Simulation summary

We ran ωB97X-D3(BJ) on gaseous Nb(NMe2)5 (name: pentakis(dimethylamido)niobium) and found that its shortest Nb–N bond length (central atom to ligand) is 1.980 Å, its longest center-to-ligand Nb–N distance is 2.032 Å, its smallest N–Nb–N bond angle is 85 deg and its widest N–Nb–N angle is 157 deg.